DFT results

formula & symmetry & theory & result \\
\hline
Ac1 Pt3 & No. 221 & r2SCAN & net spin moment 0.0 μB per atom \\
O4 Tl3 V1 & No. 173 & r²SCAN+rVV10 & E_form -1.7 eV/atom \\
SnBrCl & Pnma & HSE06 & calculated energy band gap 3.7 eV \\
Ra1 Sb1 Sr1 & No. 139 & r²SCAN+rVV10 & density 5.71 g cm⁻³; formation energy with respect to competing phases 4 meV atom⁻¹; cohesive energy per atom 3.18 eV/atom; electronic density of states at the Fermi level N(EF) 0.27 per eV per atom \\